binary-encounter-Bethe (BEB) theory on G0W0 levels//ωB97X-D3(BJ) gives gaseous Ir(hfac) (name: (hexafluoroacetylacetonato)iridium) (remark: not checked against measurements) an electron collisional ionisation rate coefficient in a Maxwellian plasma with kT_e = 2 eV of 1.1e-15 m³/s, an electron collisional ionisation rate coefficient in a Maxwellian plasma with kT_e = 3 eV of 6.6e-15 m³/s, an electron collisional ionisation rate coefficient in a Maxwellian plasma with kT_e = 5 eV of 3.4e-14 m³/s and an electron collisional ionisation rate coefficient in a Maxwellian plasma with kT_e = 10 eV of 1.6e-13 m³/s. DFT-HSE06 gives Ag at an interstitial site in ferroelectric strontium bismuth tantalate (remark: a lower state may be missing; less sure for a partly filled d or f shell; the host's gap is unsure; this method missed its lab check) an E(3+/+) - E_VBM of 1.02 eV and an E_CBM - E(3+/+) of 2.74 eV. r2SCAN with HSE06 band edges predicts that a Pd-for-Zn substitution in cubic zinc selenide (each chemical potential set to the energy per atom of the pure element) (remark: not checked against measurements) has a midgap formation energy of 2.48 eV and a most stable charge state with the Fermi level at midgap of 0.00 e. PBEsol on HSE06 geometries gives a complex of a Mg-for-Al substitution and a Zn-for-Al substitution in sapphire (alumina) (charge 0, spin 1, about C1 symmetry, nucleus: O with 3 Al at 1.85 to 1.98 Å and 1 Zn at 1.93 Å, 2.89 Å from the atom with the most spin) a Fermi contact hyperfine coupling a_iso of ¹⁷O of -7.25 MHz, an anisotropic ¹⁷O hyperfine coupling constant b (A∥ = a + 2b) of -12.1 MHz, a ¹⁷O nuclear quadrupole coupling e²Qq/h of -4.08 MHz and a Voronoi spin population of the atom of 0.148 electrons. PBE0-D3(BJ) on r2SCAN+rVV10 geometries gives the reaction Al-N + H2 → Al-H + H-N of one molecule with one Al-N bond in Al₃O₃N with an amorphous structure (for a representative 1.89 Å bond between the Al under attack (bound to 1 O, 3 N) and the leaving-group N (bound to 4 Al, at 82°, 88° and 114° to the bond)) (remark: not checked against measurements; a learned potential made the glass; the search is unsure in glasses with a metal) a pre-reaction complex (PRC) formation energy from the free gas molecule and the empty glass host of 1.93 eV. LAK with a full core hole on r2SCAN geometries gives an O atom (neighbours Zn at 1.90 Å (which has 3 O), Zn at 1.97 Å (4 O), Zn at 2.02 Å (4 O), Zn at 2.05 Å (4 O); 2.74 Å from the defect) at an O vacancy (charge +2; the missing O was bonded to 1 Ga and 3 Zn; nearest metals Zn at 2.3 Å, Zn at 2.5 Å, Zn at 2.6 Å, Ga at 2.8 Å and Zn at 3.2 Å) in amorphous 1:3:6 indium-gallium-zinc oxide (convolved with a 1 eV broadening function, energies calibrated on the observed peak of ZnO) (remark: not checked against measurements; a learned potential made the glass; includes a lasting rearrangement of the glass) a cross section at the 1st of 2 maxima in the O K-edge NEXAFS spectrum of 0.94 Mb and a peak absorption cross section at the oxygen K edge (2nd peak out of 2) of 0.95 Mb. RPBE//rev-vdW-DF2 gives cyclo[C(CH₂CH₃)CH₂CH₂CH₂CH₂]* → cyclo[C(CH₂CH₃)CH₂CH₂CH₂CH]* + H* on the Al-terminated (100) surface of NiAl (remark: not checked against measurements) a ΔE_rxn (species adsorbed separately) of -0.37 eV. DFT-r2SCAN gives a Zn atom (bonded to 4 O at 1.94 to 2.06 Å) in amorphous Ga-Zn-O with Ga:Zn = 1:1 (pristine structure from quench run 5) (remark: such values missed their lab check; a learned potential made the glass; the sign means little, as η is near 1) a ⁶⁷Zn quadrupole coupling C_Q (eQV_zz/h) of -18.3 MHz and a quadrupole asymmetry parameter η of 0.98. DFT-PBEsol predicts that the band of the bend of CH bonded to two C and two Ru (mixed with the bend of CH bonded to two C and Ru; the higher in wavenumber of 2 such; one mode per cell) at the reacting site after the step RuCp2 → Ru(C5H5)* + C5H5* on clean Ru(0001) (cell covering 1.0 square nanometres) (remark: such values missed their lab check in r2SCAN+rVV10; the product may have lower forms) has a harm. freq. of 865 cm^-1. DFT-r2SCAN gives a Pd-for-Si substitution in niobium disilicide [P6₂22] (remark: not checked against measurements) a Pd impurity formation energy, referenced to bulk Pd and bulk Si of 1.13 eV. LAK on r2SCAN geometries gives an O atom (bonded to 3 In and 1 Zn; 3.38 Å from the defect) at interstitial H (charge -1; as a hydroxyl; nearest metals Zn at 2.5 Å, Zn at 2.6 Å, Zn at 2.6 Å, In at 2.7 Å and In at 2.8 Å) in amorphous In-Zn oxide (In:Zn = 2:1) (remark: such values missed their lab check; a learned potential made the glass; it may ionize in a larger cell; metals trap two of the electrons, and in HSE06 such forms are almost never as stable as charge +1; the sign means little, as η is near 1) a ¹⁷O quadrupolar coupling constant C_Q of 1.77 MHz. PBE0-D3(BJ)//ωB97X-D3(BJ) gives the gas-phase addition of CH₃OH onto Mo((CH₃)₃CN)2(N(CH₃)₂)2, yielding the adduct Mo((CH₃)₃CNH)((CH₃)₃CN)(N(CH₃)₂)2(CH₃O) (remark: not checked against measurements) a H(TS) − H(separated reactants) at 298 K on the singlet (S = 0) surface of 40.0 kJ/mol. optB88-vdW//rev-vdW-DF2 predicts that the reaction Si3H8* → SiH3SiH2* + SiH3* on Si-terminated PtSi(011) (axes b < a < c) precovered with 6.3 Cl per nm² (1.58 nm² of surface per periodic cell) (remark: the same calculation in rev-vdW-DF2 missed its lab check on clean surfaces' barriers) has a forward activation barrier from the adsorbed reactant of 1.94 eV and an E_TS relative to the gas-phase reactant of 1.42 eV. r2SCAN on HSE06 geometries gives a complex of a La-for-Hf substitution and H at an interstitial site in hafnon (hafnium silicate) (charge +1, spin 1/2, about C1 symmetry, nucleus: La with 8 O at 2.24 to 2.50 Å and 1 H at 2.64 Å, part of the defect, 4.79 Å from the atom with the most spin) (remark: the defect's images may have set the spin's place; the isotropic part lacks core polarization) a ¹³⁹La isotropic hyperfine coupling constant of 21.7 MHz and a ¹³⁹La dipolar hyperfine term A_dip (A∥ = A_iso + 2A_dip) of 11.5 MHz. HSE06 on r2SCAN geometries gives a Zn atom (bonded to 4 O; 3.12 Å from the defect) at an O vacancy (charge 0; the missing O was bonded to 2 Ga and 1 Zn; nearest metals Ga at 1.3 Å, Ga at 1.5 Å, Zn at 2.6 Å, Zn at 3.1 Å and Zn at 3.1 Å) in amorphous Ga-Zn oxide (Ga:Zn = 1:5) (remark: such values missed their lab check; a learned potential made the glass) a ⁶⁷Zn quadrupole coupling C_Q (eQV_zz/h) of -20.4 MHz. HSE06 ΔSCF on r2SCAN geometries predicts that an In atom (neighbours O at 2.06, 2.06, 2.17 and 2.17 Å; H at 1.87 Å; nearest metal Zn at 3.07 Å; 1.87 Å from the defect) at interstitial H (charge -1; as H on metal; nearest metals In at 1.9 Å, In at 2.0 Å, In at 2.8 Å, Zn at 3.0 Å and In at 3.2 Å) in amorphous In-Zn oxide (In:Zn = 5:1) (remark: not checked against measurements; a learned potential made the glass; usually not the lowest form at this charge; includes a lasting rearrangement of the glass; without the cell's charged background, about 0.2 eV higher per unit of positive charge) has an In 3d BE shift vs. mean In BE of the defect-free film of -0.22 eV. rev-vdW-DF2 predicts that an ordered monolayer of the phosphonic acid C12H27O3P (R-PO(OH)2 → RPO3H* + H*, R = dodecyl, H* on a surface anion) on bare tetragonal SrTiO3(001), TiO2-ended (2-molecule cell, 2.2 molecules/nm²) (remark: this kind of calculation missed its lab check; such tilts were far too large) has an average tail tilt angle from the surface normal of 67.5 degrees. B3LYP-D4/C-PCM with no outer waters predicts that [Au(C₃H₂O₄)(OH)(H₂O)] in water (square planar, singlet, ligand bound by 2 carboxyl O; ligand, in any protonation state: malonate) has a bond distance from gold to the nearest carboxyl oxygen of the ligand of 1.974 angstrom, a longest bond distance between Au and a carboxyl O of the ligand of 2.017 angstrom, an Au–O(hydroxide) bond distance of 1.967 angstrom and a distance between gold and the coordinated water oxygen of 2.062 angstrom. ωB97M-V/C-PCM//B3LYP-D4 predicts that NH₃-assisted hydrolysis of the W–O bond in the WO₃ cluster model WO₂(OH)-OWO₂OH in aqueous solution (explicit solvation by 3 extra waters, 1 molar etchant, hydrolytic mechanism) (remark: this method missed its lab check; includes the metal's uptake of water; the metal may hold too few waters; forms with a further bridge, which can be much lower, were left out) has a free energy of the product complex with respect to the isolated reactants at 25 °C of -77.2 kJ/mol. r2SCAN-D4//ωB97X-D3(BJ) predicts that the gas-phase protolysis MoCp2Cl2 + HCOOH → Mo(HCOO)CpCl2 + CpH (remark: the same calculation in ωB97M-V missed its lab check on activation energies) has a H(TS) − H(separated reactants) at 298 K on the singlet (S = 0) surface of 99.6 kJ/mol. rev-vdW-DF2 predicts that the band of the Si-O stretch of OH bonded to Si (mixed with the bend of OH bonded to Si; motion of the slab's own bonds; 5 modes per cell) at the reacting site before the step O-H* + GaMe3 → O-GaMe2* + CH4 on α-cristobalite SiO2(101) with 4.9 single silanols per nm² (1.6 nm² cell) (remark: not checked against measurements) has a surface-normal component of the infrared intensity per cell of 320 km/mol. DFT-HSE06 gives a complex of a B-for-Si substitution and N on the O site in sinoite (disilicon dinitride oxide) (charge +1, spin 1/2, about C1 symmetry, nucleus: B with 3 N at 1.47 to 1.48 Å, part of the defect, 3.42 Å from the atom with the most spin) a ¹¹B quadrupolar coupling constant C_Q of 3.32 MHz, a η of 0.08 and a Voronoi spin population of the atom of 0.000 electrons. LAK on r2SCAN geometries gives an H atom (neighbours Zn at 1.58 Å (which has 4 O); nearest O at 2.61 and 2.72 Å; H at 1.68 Å) at two interstitial H from a split H2 (charge 0; as one H on metal and a hydroxyl; the metals nearest to either H are Zn at 1.6 Å, In at 2.7 Å, In at 2.8 Å, Zn at 2.8 Å and In at 3.1 Å) in amorphous 2:1:2 indium-gallium-zinc oxide (remark: such values missed their lab check, which had only other elements; a learned potential made the glass) an electric quadrupole coupling constant C_Q of the ²H nucleus of 0.070 MHz and a quadrupole asymmetry parameter η of 0.03. optB88-vdW//rev-vdW-DF2 predicts that SiH₃CH₃ adsorbed on the Si-terminated Mo₅Si₃(110) surface (remark: the same calculation in rev-vdW-DF2 missed its lab check on binding energies; some starts fell apart, so it may be short-lived) has a harmonic Gibbs free energy of adsorption at 10 Pa and 200 °C of 0.06 eV, a harmonic Gibbs free energy of adsorption at 10 Pa and 300 °C of 0.31 eV and a harmonic Gibbs free energy of adsorption at 10 Pa and 400 °C of 0.56 eV. LAK on r2SCAN+rVV10 geometries predicts that 2H-phase WS₂ (P63/mmc) with 1% N-for-S substitution (dopant concentration 3.7×10²⁰ cm⁻³) (non-SOC calculation, bulk layered phase, ordered array of charge-neutral dopants, undoped lattice constants from r2SCAN+rVV10) (remark: the same calculation in HSE06 missed its lab check) has a calculated change in the gap between the host-like VBM and CBM on doping of -0.075 eV. harmonic transition-state theory on r2SCAN+rVV10//rev-vdW-DF2 predicts that the reaction Sc(Me-amd)2* → Sc(CH3NC(CH3)NCH2)(Me-amd)* + H* on Sc/Si-terminated ScSi(010) (axes c < a < b) (Me-amd: N,N'-dimethylacetamidinate) (remark: the same calculation in rev-vdW-DF2 missed its lab check on barriers) has a 200 °C forward rate constant, log10(k/s⁻¹) of 3.6, a 300 °C forward rate constant, log10(k/s⁻¹) of 5.2, a 400 °C forward rate constant, log10(k/s⁻¹) of 6.3 and a log10 of the reverse rate constant in s⁻¹ at 300 °C, per site at unit coverages of 4.2. DFT-HSE06 predicts that a complex of a Sc-for-Hf substitution and a W-for-Hf substitution in m-hafnium oxide (charge -1, spin 1, about C1 symmetry, nucleus: Hf with 7 O at 2.05 to 2.25 Å, 3.41 Å from the atom with the most spin) (remark: hardly checked against measurements for such a metal; the isotropic part lacks core polarization) has a principal component of A(¹⁷⁷Hf) with the smallest absolute value of 7.84 MHz, a principal component of A(¹⁷⁷Hf) with the second-largest magnitude of 8.34 MHz and a principal component of A(¹⁷⁷Hf) with the largest absolute value of 8.85 MHz. TASK on r2SCAN geometries predicts that anatase TiO2 (I41/amd) with Sn on 6.25% of the Ti sites (1.8×10²¹ cm⁻³) (periodic array of neutral dopants, at the undoped r2SCAN lattice, no spin-orbit coupling) (remark: the same calculation in HSE06 missed its lab check) has a calculated change in the gap between the host-like VBM and CBM on doping of 0.081 eV. RPBE at r2SCAN's lattice predicts that a complex of a substitutional S dopant and N at an interstitial site in diamond cubic silicon [Fd-3m] (defect charge 0, Cs point symmetry) (remark: may depend on the cell's size and k-points) has a ⟨d(N–Si)⟩ over 3 Si neighbors of the defect N of 1.752 angstrom and a ⟨d(S–Si)⟩ over 3 Si neighbors of the defect S of 2.333 angstrom. HSE06 on r2SCAN geometries gives an O atom (bonded to 4 Zn; 3.25 Å from the defect) at an O vacancy (charge +2; the missing O was bonded to 4 Zn; nearest metals Zn at 1.9 Å, Zn at 2.1 Å, Zn at 2.4 Å, Zn at 3.0 Å and Zn at 3.3 Å) in amorphous Ga-Zn oxide (Ga:Zn = 1:2) (remark: such values missed their lab check; a learned potential made the glass) a ¹⁷O quadrupolar coupling constant C_Q of 2.56 MHz. DFT-HSE06 gives a complex of an Al-for-Zr substitution and an Al-for-Zr substitution in baddeleyite (zirconia) (charge -1, spin 1/2, about C1 symmetry, nucleus: Al with 4 O at 1.84 to 1.88 Å, part of the defect, 2.65 Å from the atom with the most spin) (remark: this charge is never the stable one) an e²qQ/h of ²⁷Al of 10.1 MHz, a η of 0.22, a Voronoi spin population of the atom of -0.007 electrons, a N_s↑ − N_s↓ in the atom's PAW sphere of -0.001 electrons, a N_p↑ − N_p↓ in the atom's PAW sphere of -0.003 electrons and a d-orbital spin population in the atom's PAW sphere of -0.001 electrons. r2SCAN molecular dynamics gives the recoil ejection of AlBr from the surface of initially clean Al(110) surface with Br at a coverage of 4.4 × 10¹⁴ cm⁻² (2.917 eV outward recoil normal to the surface applied to all of AlBr including shared ligands, one trajectory, 7 Al-Al and 1 Br-Al bonds to the surface, Al 2.40 Å below the highest atom, A = 0.90 nm², T = 0 K) a Δz(AlBr, t = 23.44 fs) of 0.52 angstrom, a Δz(AlBr, t = 50.71 fs) of 1.05 angstrom, a Δz(AlBr, t = 77.98 fs) of 1.50 angstrom, a Δz(AlBr, t = 116.94 fs) of 2.05 angstrom, a Δz(AlBr, t = 159.8 fs) of 2.54 angstrom and a Δz(AlBr, t = 210.44 fs) of 3.01 angstrom.